We ran RPBE on Ru diffusion along the coincidence interface of Rh(111) with Ti-terminated TiN(111) (matched at 16:13 surface cells, rotated by 13.9°, TiN strained by -0.4% and -0.4%) (remark: the same calculation in r2SCAN missed its lab check; an idealized interface; metastable, as the host can rebuild around the defect; not relaxed in its magnetic state) and found that its ΔE_seg (reference: most stable solute site in bulk Rh, negative = segregation favored) is 0.08 eV.
We ran r2SCAN meta-GGA on diffusion of chlorine along the Σ3 (111)[11̄0] symmetrical tilt grain boundary in face-centered cubic rhodium (remark: this method missed its lab check) and found that its ΔE_seg (reference: most stable solute site in bulk Rh, negative = segregation favored) is -0.10 eV.
We ran RPBE on Ga diffusion along the coincidence-site-lattice interface between Rh(111) and Al-terminated α-Al₂O₃(0001) (domain-matched at 3:1 surface unit cells, 30° twist, Al₂O₃ carrying strains of -2.2% and -2.2%) (remark: the same calculation in r2SCAN missed its lab check; an idealized interface; the cell's two interfaces act on each other across the thin layer) and found that its ΔE_seg (reference: most stable solute site in bulk Rh, negative = segregation favored) is -0.29 eV.
We ran r2SCAN meta-GGA on in-plane Ti diffusion along the coincidence interface between Rh(111) and Si-terminated 3C-SiC(111) (domain-matched at 4:3 surface unit cells, 30° twist, SiC carrying strains of 0.7% and 0.7%) (remark: this method missed its lab check; an idealized interface) and found that its ΔE_seg (reference: most stable solute site in bulk Rh, negative = segregation favored) is -0.11 eV.
When Si diffusion along the coherent interface of Rh(111) with Ru(0001) (matched at 1:1 surface cells, rotated by 0°, Ru strained by -0.6% and -0.6%) is calculated with r2SCAN meta-GGA (remark: this method missed its lab check; an idealized interface), the ΔE_seg (reference: most stable solute site in bulk Rh, negative = segregation favored) is 0.05 eV.
We ran r2SCAN meta-GGA on Si interface diffusion at the Rh(111) ∥ TaN(0001) CSL interface (WC-type TaN, Ta termination) (domain-matched at 16:13 surface unit cells, 13.9° twist, TaN carrying strains of 1.5% and 1.5%) (remark: this method missed its lab check; an idealized interface; may depend on the cell's width; metastable, as the host can rebuild around the defect) and found that its ΔE_seg (reference: most stable solute site in bulk Rh, negative = segregation favored) is 0.00 eV.
We ran r²SCAN+rVV10 on F diffusion along the coincidence interface of Rh(111) with two sheets of graphene (matched at 13:16 surface cells, rotated by 13.9°, graphene strained by -1.6% and -1.6%) (remark: the same calculation in r2SCAN missed its lab check; an idealized interface) and found that its ΔE_seg (reference: most stable solute site in bulk Rh, negative = segregation favored) is -3.22 eV.